Simulation summary

r2SCAN meta-GGA gives a Vac<sub>In</sub><sup>0</sup> center (next to 2 Hf, 4 In and 6 Ti) in In<sub>6</sub>Ti<sub>5</sub>Hf (space group Immm) (simulation box of 36 atoms) an average nearest-neighbor outward relaxation at the defect site of -0.035 Å and a maximum displacement of a host atom from its unrelaxed position of 0.127 Å.

r²SCAN+rVV10 gives Bi substituting for Ca in CsCaHF2 (space group P4/mmm) (1 in 6) a substitution energy of 6.60 eV.

r2SCAN meta-GGA gives the (001) surface of BaSe3 (space group Cmcm) (5.8 Å film) a surface energy per unit area of 0.21 J/m².

r2SCAN meta-GGA predicts that the (110) Co<sub>4</sub>NbTi<sub>5</sub> surface (space group P4/mmm) (6.3 Å slab) (remark: doubtful) has a mean nearest-neighbour distance of 2.510 Å, a distance between the top and bottom atomic planes of the slab of 4.360 Å and a separation of the closest pair of atoms of 2.388 Å.